DFT results

Task: estimate the r2SCAN+rVV10 result for an Ag_Ni center in Ni2BaGe (R-3m) (1 of 16 replaced).
Answer: electronic DOS in a window of about ±0.4 eV centered on the Fermi energy 0.645 states/eV per atom

Q: What does r2SCAN give for Ba2TaRuO6 (P4/mmm)?
A: The electronic DOS in a window of about ±0.4 eV centered on the Fermi energy is 0.155 states/eV per atom, the degree of spin polarisation around E_F is -49.05 % and the max. atomic spin moment m_s is 0.653 μ_B.

Q: What does r2SCAN give for a Cd_Al center in AlAg6Mg (P4/mmm) (1 of 4 replaced)?
A: The substitutional energy is -0.05 eV.

Task: estimate the MACE-MPA-0 (machine-learned potential) result for a Cd_Sn center (site 1 of 2) in Sn3Cu4AgNi8 (Pmmm) (1 of 6 replaced).
Answer: substitutional energy 0.92 eV

Task: estimate the GAM result for a V_Ba (q = 0) center (site 1 of 2) in CaBa3F8 (I4/mmm) (relative to the pure elements, supercell of 24 atoms).
Answer: ΔE_f 12.86 eV

Task: estimate the LDA result for a Co_Si center in D88 Zr5Si3 (1 of 12 replaced) (remark: doubtful: it includes the strain energy of another functional's geometry).
Answer: substitutional energy 2.58 eV

Task: estimate the PBEsol result for Ni2PdCo (P-6m2).
Answer: elastic tensor component C12 167.8 GPa, elastic tensor component C13 140.3 GPa, elastic tensor component C33 373.2 GPa, elastic tensor component C44 59.74 GPa, max. atomic spin moment m_s 1.823 μ_B and polycrystalline Poisson's ratio ν (Hill average) 0.334

Task: estimate the PBEsol result for HgLiRbF6(11-20) (P312) (film thickness 5.4 Å).
Answer: CBM depth below vacuum 7.09 eV

Task: estimate the HSE06+D3 result for a 2D slab of B2S2O9 (C2) (1 monolayer).
Answer: CBM depth below vacuum 1.53 eV

Task: estimate the HSE06 result for a Hf_V center in tetragonal zircon bismuth vanadate (I41/amd) (12.5% Hf doping).
Answer: calculated maximum gap around the Fermi energy 3.545 eV and calculated occupied-unoccupied gap 0.000 eV

Q: What does r2SCAN give for CoCdO2 (P4/mmm)?
A: The bulk elastic modulus is 163 GPa.

Q: What does r2SCAN give for a Fe_Si center in wurtzite-derived zinc silicon nitride (12.5% Fe doping)?
A: The a-axis length is 5.282 angstrom, the b-axis length is 6.241 angstrom, the length of lattice vector c is 5.058 angstrom, the avg. dopant–NN distance (4 neighbors) is 1.874 angstrom and the volumetric strain based on volume per atom is 1.413 %.

Q: What does r2SCAN+SOC give for Pd4RhCa5(1 1 0) (P4/mmm) (film thickness 9.9 Å)?
A: The vacuum work function is 3.06 eV.

Q: What does HISS give for ZnPtRhTi (I-4m2)?
A: The calculated E_g is 0.00 eV.

Task: estimate the PBEsol result for Zn2CdS3(1 0 0) (Imm2) (film thickness 7.7 Å).
Answer: CBM depth below vacuum 3.91 eV

Q: What does HSE06+D3(BJ) give for ruthenium monosulfide (P4/nmm) (remark: doubtful: it includes the strain energy of another functional's geometry)?
A: The E_f is -0.48 eV per atom.

Task: estimate the HSE06 result for a Bi_Sc center in ScBaO3 (Pm-3m) (1 of 8 replaced).
Answer: electronic DOS in a window of about ±0.4 eV centered on the Fermi energy 0.640 states/eV per atom

Q: What does r2SCAN give for Ag2HfS2Te (C2/m)?
A: The calculated E_g is 1.20 eV.

Q: What does r2SCAN+SOC give for the (100) surface of SrAuIn (Pnma) (15.3 Å film)?
A: The vacuum work function is 3.80 eV.

Task: estimate the HSE06 result for a neutral Fe vacancy (next to 6 Fe and 2 Pt) in Fe7Pt (Im-3m) (32-atom cell).
Answer: total spin moment per cell 81.94 μ_B and max. atomic spin moment m_s 3.265 μ_B

Task: estimate the HISS result for lanthanum monogermanide(1 0 0) (Cmcm) (film thickness 6.8 Å).
Answer: vacuum work function 3.51 eV

Task: estimate the LDA+U result for GaCuSr2O3S(1 0 0) (P4/nmm) (film thickness 7.7 Å) (remark: doubtful: it includes the strain energy of another functional's geometry).
Answer: surface energy γ 1.18 J/m²

Task: estimate the r2SCAN result for a neutral Pb-on-Sr antisite in Sr4PbSe5 (I4/m) (30-atom cell).
Answer: calculated maximum gap around the Fermi energy 2.463 eV and calculated occupied-unoccupied gap 2.463 eV

Q: What does PBEsol give for Li substituting for Zn in Sc2ZnAl3 (Pmm2) (12.5% Li)?
A: The electronic DOS in a window of about ±0.4 eV centered on the Fermi energy is 0.514 states/eV per atom.

Q: What does PBEsol give for AlPd9Zr2 (P4/mmm)?
A: The electronic DOS in a window of about ±0.4 eV centered on the Fermi energy is 0.379 states/eV per atom.

Q: What does r2SCAN give for a Ni_Ru center (site 2 of 2) in Co5Rh3Ru2 (P3m1) (25% Ni doping)?
A: The a-axis length is 2.624 angstrom, the length of lattice vector c is 20.66 angstrom, the avg. dopant–NN distance (12 neighbors) is 2.576 angstrom and the volumetric strain based on volume per atom is -1.089 %.

Task: estimate the HSEsol result for Cd2SeTe(1 1 0) (I-42d) (film thickness 8.9 Å).
Answer: CBM depth below vacuum 3.94 eV

Task: estimate the HSE06 result for CoIrSc2(1 1 0) (Fm-3m) (film thickness 4.4 Å) (remark: doubtful: it includes the strain energy of another functional's geometry).
Answer: surface energy γ 1.83 J/m²

Task: estimate the LDA result for a v_V (q = 0) center (next to 13 V and 1 Zn) in ZnV8 (I4/mmm) (27-atom host supercell, Zn-rich regime) (remark: doubtful: it includes the strain energy of another functional's geometry).
Answer: ΔE_f 3.11 eV

Task: estimate the mBEEF result for the (010) surface of BaScAuTe3 (P21/m) (13.0 Å film).
Answer: calculated smallest valence-to-conduction band gap at the same k-point 1.312 eV

Task: estimate the r2SCAN result for a neutral Ti vacancy in YTiNO2 (I212121) (40-atom cell).
Answer: total spin moment per cell 2 μ_B and max. atomic spin moment m_s 0.351 μ_B

Q: What does r2SCAN+SOC give for a neutral Sc vacancy (12-fold site) in Sc4PtIn3 (P4/mmm) (32-atom cell, from the pure elements) (remark: doubtful: it includes the strain energy of another functional's geometry)?
A: The ΔE_f is 1.36 eV.